compound & space group & system & functional & remark & result \\
\hline
Pt4Cu3 & I4/mmm & - & EAM (force field) & - & isotropic shear modulus μ (Hill approximation) 60.63 GPa; modulus of elasticity (Hill average) 164.8 GPa; elastic modulus C$_{11}$ 293.0 GPa; elastic modulus C$_{12}$ 142.6 GPa; elastic modulus C$_{13}$ 171.4 GPa; elastic modulus C$_{33}$ 215.0 GPa \\
RuBi$_6$O$_{12}$ & R$\bar{3}$, #148 & - & CHGNet 0.3.0 (machine-learned potential) & - & lowest Γ-point phonon frequency excluding acoustic modes (imaginary reported as negative) -65.63 cm⁻¹ \\
HfZr$_2$CrC$_4$ & P1, #1 & ordered variant in P1 & DFT (PBEsol) & - & formation energy per atom -0.55 eV atom⁻¹ \\
SbNS2F6 & C2/m & at 2 GPa & HSE06+D3 & - & V/N 15.7 Å³ per atom \\
IrCo$_3$ & Imm2, #44 & +0.8% (001) biaxial strain & DFT (PBEsol) & - & cell parameter a 2.593 Å; b-axis lattice constant 8.204 Å; lattice parameter c 4.362 Å; theoretical density 13.21 g cm⁻³; average distance from each atom to its closest neighbor 2.513 Å; shortest bond length from Co to its first coordination sphere 2.510 Å \\
ZrNi$_2$Zn$_3$ & P6/mmm, #191 & - & DFT (LDA) & doubtful: the average over energy may be far from the value at the Fermi level itself, and can even change the other way & density of states within about 0.2 eV of the Fermi energy 0.698 states/eV per atom \\
HgInBr$_4$ & P$\bar{1}$, #2 & - & HSE06+D3(BJ) & doubtful: it includes the strain energy of another functional's geometry & formation energy per atom -0.95 eV atom⁻¹ \\
Mg$_3$Ni$_2$PdGa$_3$ & P$\bar{6}$, #174 & -1% [11$\bar{2}$0] uniaxial strain & DFT (r2SCAN) & - & V/N 14.9 Å³ per atom \\
Rb$_2$TeCl$_4$Br$_2$ & I4/mmm, #139 & +1.6% [110] uniaxial strain & RS-DDH & - & theoretical VBM–CBM gap 3.88 eV \\
RuAl$_5$ & P$\bar{3}$m1, #164 & - & DFT (PBEsol) & - & V/N 15.4 Å³ per atom \\
FeZn2Al6 & P-62m & +1% biaxial strain in the (0001) plane & DFT (r2SCAN) & - & density of states within about 0.2 eV of the Fermi energy 0.379 states/eV per atom; strain-induced change in total energy 2.096 meV atom⁻¹; mean in-plane stress (negative in compression) 2.328 GPa \\
Y$_6$Au$_4$AlGa & Fmmm, #69 & - & DFT (PBEsol) & - & V/N 22.4 Å³ per atom \\
Mo2Au & I4/mmm & at 20 GPa & hybrid DFT (HSE06) & - & density of states within about 0.2 eV of the Fermi energy 0.477 states/eV per atom; ⟨v$_F$⟩ 7.342 10⁵ m/s \\
ordered Cd$_{0.25}$Hg$_{0.75}$S & R3m, #160 & -2.4% [11$\bar{2}$0] uniaxial strain & DFT (PBEsol) & - & strain-induced change in total energy 2.164 meV atom⁻¹; uniaxial stress (+ tensile, − compressive) -1.097 GPa \\
HfMnCoRh & F$\bar{4}$3m, #216 & - & DFT (PBEsol) & - & elastic modulus C$_{12}$ 163.3 GPa; elastic modulus C$_{44}$ 90.88 GPa; highest spin magnetic moment among all atomic sites 3.517 μ_B; Poisson's ratio (Hill) 0.353; longitudinal sound velocity v$_l$ (polycrystalline) 4.797 km/s; polycrystalline transverse sound velocity 2.285 km/s \\
LiAgSn$_2$Te$_2$F$_2$ & P$\bar{4}$m2, #115 & - & DFT (LDA) & - & formation energy per atom -1.11 eV atom⁻¹ \\